Simulation summary

Within r²SCAN+rVV10, InSn2Sb (space group I-42d, tetragonal) is found to have a ρ of 5.59 g/cm3, a ΔE vs. competing phases of 114 meV/atom, a cohesion energy of 3.08 eV/atom and a D(EF) of 0.01 per eV per atom. Zr4TaWTc4C5 (space group P4mm, tetragonal) was studied in r²SCAN, where its ρ equals 9.79 g/cm3, its cohesion energy equals 7.38 eV/atom and its D(EF) equals 0.268 per eV per atom. Within derived from VASP (r²SCAN) and from the RPA on formation and cohesion (on r²SCAN's orbitals), Sc2MoN3 (space group P6_3/mmc, hexagonal) is found to have a RPA correction to the DFT formation energy of 0.13 eV/atom. YBe[BO3(OH)](OH) (space group P2_1/c, monoclinic) was studied in HSE, where its calculated minimum direct energy gap equals 6.82 eV. BiB4N4 (space group R-3m, rhombohedral) was studied in vdW-DF3-opt2, where its formation enthalpy equals -1.15 eV/atom. Within r²SCAN, Sc6MnNi (space group R3m, rhombohedral) is found to have a volume per atom of 21.6 Å^3/atom. B8 MnO was studied in r²SCAN+rVV10, where its magnetization M equals 0.00 Bohr magnetons per atom. Measurements on ZnO (P63mc) find a shear modulus of 44.2 GPa and a Young's modulus of 125 GPa (polycrystal, 298 K). zinc-blende ZnO was studied in r²SCAN, where its G-modulus equals 41 GPa and its elastic modulus (E) equals 113 GPa. Mn3As (space group Pm-3n, cubic) (double counting: fixed, bands: pbesol, kelvin: 600) was studied in PBEsol+DMFT at 600 K with a fixed double counting, where its proportion of states on the magnetic ions at the poorer edge of the DMFT band gap, defined as 0 if the gap is absent or set by a broad band equals 0.00 %. Within r²SCAN+DMFT at 600 K with U = 5.9 eV, J = 0.82 eV and a fixed double counting, paramagnetic, Zr2CrSi2 (space group P4/mbm, tetragonal) (u: 5.9, j: 0.82, double counting: fixed, bands: r2scan, kelvin: 600) is found to have a gap in the paramagnetic DMFT spectral function of 0.0 eV, a largest long-lived local moment along one axis in paramagnetic DMFT of 2.14 μ_B and a maximum DMFT instantaneous local moment √⟨m_z²⟩ of 2.88 μ_B. NiBTe3 (space group C2/m) was studied in r²SCAN+rVV10, where its ρ equals 6.66 g/cm3, its ΔE vs. competing phases equals 73 meV/atom, its cohesion energy equals 3.82 eV/atom and its D(EF) equals 0.17 per eV per atom. Within r²SCAN+U, ZnNi2ZrO5 (space group Pmma, orthorhombic) is found to have a volume per atom of 11.1 Å^3/atom. Al4Si3 (space group P-4m2, tetragonal) was studied in r²SCAN, where its formation enthalpy equals 0.09 eV/atom. Within r²SCAN, AuF2 (space group Immm) is found to have a G-modulus of 13 GPa and an elastic modulus (E) of 34 GPa. PdGa2O5 (space group R-3m, rhombohedral) was studied in r²SCAN, where its volume per atom equals 11.3 Å^3/atom. YGa3Ge (space group C2/m, monoclinic) was studied in r²SCAN, where its formation enthalpy equals -0.44 eV/atom. Within r²SCAN, MnRuCu3As (space group P2_1/m, monoclinic) is found to have a magnetization M of 0.00 Bohr magnetons per atom. TcOsB4 (space group P-6m2, hexagonal) was studied in r²SCAN, where its volume per atom equals 9.0 Å^3/atom. MgAl2SiO6 (space group P2/c, monoclinic) was studied in r²SCAN, where its ρ equals 3.48 g/cm3, its ΔE vs. competing phases equals 17 meV/atom and its cohesion energy equals 6.23 eV/atom. TaFe3Co8Ga4 (space group P4/mmm, tetragonal) was studied in r²SCAN, where its volume per atom equals 11.9 Å^3/atom. LaGaWO6 (space group P2/c, monoclinic) was studied in r²SCAN, where its formation enthalpy equals -2.67 eV/atom. PdRu2O5 (space group Pmn2_1, orthorhombic) was studied in r²SCAN, where its magnetization M equals 0.00 Bohr magnetons per atom. FeRu2B (space group P-6m2, hexagonal) was studied in r²SCAN, where its highest magnetic moment on any atom equals 3.16 μ_B, its saturation magnetic polarisation Js equals 0.00 T, its magnitude of the spin polarization at the Fermi level equals 0.00 % and its energetic preference for ferromagnetism over the lowest-lying alternative ordering equals -124 meV per magnetic atom. Within r²SCAN, PtN2 (space group Pa-3, cubic) is found to have a magnetization M of 0.00 Bohr magnetons per atom. Within an independent-particle absorption spectrum (r²SCAN, shifted to HSE06's gap), CsK4GeO3(NH)(NH2) (space group P1, triclinic) (gap: HSE06, wavelength: 589, thickness: 500) is found to have a calculated optical absorption edge minus bandgap of 0.52 eV, a real part of the complex refractive index at 589 nm of 1.72 and a birefringence at 589 nm of 0.028. Ba4TiAs4 (space group P-43n, cubic) was studied in HSE, where its calculated electronic band gap equals 1.64 eV. NiMo2N3 (space group P6_3/mmc, hexagonal) was studied in r²SCAN (remark: the magnetic order is undecided), where its highest magnetic moment on any atom equals 1.37 μ_B and its energetic preference for ferromagnetism over the lowest-lying alternative ordering equals -0.5 meV per magnetic atom. FeMoO4 (space group I4_1md, tetragonal) was studied in r²SCAN+U, where its maximum altermagnetic splitting ΔE_max equals 0.69 eV, its mean altermagnetic spin-splitting energy ⟨ΔE⟩ equals 0.125 eV and its energy of the lowest non-altermagnetic order relative to the lowest altermagnetic order equals 5.5 meV per magnetic atom. ordered LaIn0.5Ga0.5O3 (space group P2_1/c, monoclinic) (NM calculation) was studied in r²SCAN+U, where its calculated electronic band gap equals 3.76 eV. Within r²SCAN, La3Au5Si2 (space group P3m1) is found to have a calculated electronic band gap of 0.00 eV. InVTe3 (space group R-3m, rhombohedral) was studied in r²SCAN+rVV10, where its magnetization M equals 0.00 Bohr magnetons per atom. MnGaAlTe4 (space group P-1, triclinic) was studied in r²SCAN+rVV10, where its volume per atom equals 32.0 Å^3/atom.